Calculated properties

## a-InGaZnO4 model prepared by cooling at 270 K/ps, In atom (neighbours O at 2.04, 2.08, 2.08 and 2.09 Å; nearest metal In at 3.12 Å; 2.55 Å from the defect) at interstitial H (charge +1; as a hydroxyl; nearest metals Zn at 2.4 Å, In at 2.6 Å, Ga at 2.6 Å, In at 2.8 Å and In at 2.9 Å)
r²SCAN results
remark: such values missed their lab check, which had only other elements; a learned potential made the glass
¹¹⁵In quadrupole coupling C_Q (eQV_zz/h): -252 MHz
electric field gradient asymmetry parameter: 0.50